First-principles data

formula, symmetry, functional, result, observed
NaMnAlAs2, Pmm2, DFT-r2SCAN, average volume per atom 24.0 A^3/atom, -
RbSnCl3, "R3m, No. 160", DFT-r2SCAN, density 2.92 g/cc; decomposition energy ΔEd (compound minus competing phases) 58 meV atom⁻¹; energy of cohesion 3.15 eV/atom, -
CsInSn2S6, "C2/m, No. 12", DFT-PBE, average volume per atom 32.0 A^3/atom, -
Na2HgSnS4, "Pc, No. 7", DFT-r2SCAN, formation energy per atom -0.80 eV/atom, -
Fe6ZnInH2, Fm-3m, DFT-r2SCAN, formation energy per atom 0.05 eV/atom, -
Mn7O8, "Fm-3m, No. 225", r²SCAN+U, energy of the FM state above the lowest magnetic order (collinear or noncollinear) 53 meV per magnetic atom, -
GeTeSe, "I2_12_12_1, No. 24", DFT-r2SCAN, average volume per atom 32.2 A^3/atom, -
Li5Ni2SbO8, "C2/m, No. 12", r²SCAN+U, average volume per atom 8.8 A^3/atom, -
KTlBr2, "Amm2, No. 38", r²SCAN+rVV10, shear modulus 8 GPa; Young's modulus E 22 GPa, -
Al2CrO4, "Imma, No. 74", DFT-r2SCAN, formation energy per atom -2.76 eV/atom, -
ScIO5, "P-1, No. 2", DFT-HSE06, computed E_gap 3.58 eV, -
Na2NiIO6, C2, r²SCAN+U, average volume per atom 12.2 A^3/atom, -
LiMn2N2, Pc, DFT-r2SCAN, formation energy per atom -0.53 eV/atom, -
V3N2, "R-3, No. 148", DFT-PBE, net magnetic moment μ 0.00 μ_B/atom, -
Rb2Te, "P-3m1, No. 164", r²SCAN+rVV10, computed E_gap 1.76 eV, Rb2Te (phase not stated): band gap = 3.3 eV
BaCl2, "P-62m, No. 189", r²SCAN+rVV10, formation energy per atom -3.03 eV/atom, "BaCl2 (Pnma): formation enthalpy = -860 kJ/mol (standard enthalpy, from Born-Haber cycle data)"